Computed values

r²SCAN predicts that Rb2Cr3As3 in #38 has a 4p orbital population per Rb atom (occupied states) of 6.0, an occupied Rb 4p band center relative to the Fermi level of -12.45 eV, a 3d orbital population per Cr atom (occupied states) of 5.0, an occupied Cr 3d band center relative to the Fermi level of -2.07 eV, a 4s orbital population per As atom (occupied states) of 1.7 and an occupied As 4s band center relative to the Fermi level of -10.71 eV. r²SCAN gives Sc3FeCo2 in P4/mmm a V/N of 16.1 Å³ per atom. r²SCAN gives YbGa4 in #12 a reflectance dip wavelength of 650 nm and a reflectivity at the bottom of the spectral dip of 58 %. r²SCAN gives Pd6Ge2P in #189 an optical dielectric constant (real part, 633 nm) of 1.4 and an absorptive part ε2 of the complex permittivity for 633 nm light of 30. r²SCAN predicts that Hg2GeF8 in #12 has an energy offset between the first and second valence bands of 0.18 eV. r²SCAN gives CuAu2F6 in #15 a V/N of 14.7 Å³ per atom. r²SCAN predicts that Ca3Au8Bi in #160 has an E_f of -0.56 eV/atom. r2SCAN+rVV10 shifted to the HSE06 gap gives MgMnSe2 in #33 a long-wavelength refractive index of 2.23, a high-frequency dielectric constant of 4.97, a refractive index at a wavelength of 589 nm of 2.35, a long-wavelength Δn of 0.027, a refractive-index anisotropy at 589 nm of 0.036 and an Abbe number Vd of 14. r²SCAN predicts that CaFeSi3 in #107 has a reflectance dip wavelength of 390 nm and a reflectivity at the bottom of the spectral dip of 40 %. r2SCAN+rVV10 predicts that C4H7O2N in #4 has an electric field gradient Vzz at N of -3.18 ×10²¹ V/m², a (Vxx − Vyy)/Vzz at the N site of 0.51, an unsigned quadrupole coupling constant (QCC) of N of 1.57 MHz and a frequency of the uppermost N NQR line of 1.38 MHz. r2SCAN+U gives titanium(III) borate (TiBO3) in #15 a Curie–Weiss θ of 26 K. r²SCAN gives YPd4Al3 in #166 an Im ε_inter at ħω = 0.5 eV of 116, an Im ε_inter at ħω = 0.75 eV of 59, an Im ε_inter at ħω = 1 eV of 30, an Im ε_inter at ħω = 1.25 eV of 25, an Im ε_inter at ħω = 1.5 eV of 15 and an Im ε_inter at ħω = 2 eV of 8.2. r²SCAN predicts that α-dibarium diphosphate has a G of 28.3 GPa, a Young modulus of 73.1 GPa, a negative ratio of transverse to axial strain of 0.29, a theoretical density of 4.10 g/cm3, a hydrostatic bulk modulus of 58.6 GPa and an AU of 0.09. Experiment gives it a density of 3.9 g/cm³ (orthorhombic, 293 K). r²SCAN predicts that Ba3CdRuO6 in #167 has a valence band effective density of states Nv at 300 K of 3.2e+20 cm^-3, a separation of the two highest valence bands in the VBM spin channel of 0.00 eV and an energy spacing ΔE between the α- and β-spin valence-band tops of 0.56 eV. r2SCAN+rVV10 predicts that C3H6N7NaO2 in #15 has an electron effective mass for density of states calculations of 7.8 mₑ, an electron effective density of states (Nc) at 300 K of 5.4e+20 cm^-3, an E_CB2 − E_CB1 of 0.00 eV, a mh* of 4.6 mₑ, a hole DOS effective mass of 8.2 mₑ and a valence band effective density of states Nv at 300 K of 5.9e+20 cm^-3. r²SCAN gives Au3Sn4 in #12 an Im ε_inter at ħω = 3 eV of 9.9 and an Im ε_inter at ħω = 5 eV of 4.5.